{"compound": "Sc₂GeSiO₇", "space_group": "Cm", "method": "SevenNet-0+D3(BJ) (machine-learned potential)", "bulk modulus [GPa]": 140}
{"compound": "Zn₃SeTe₂", "space_group": "P3m1", "method": "MACE-MPA-0 (machine-learned potential)", "bulk modulus [GPa]": 47}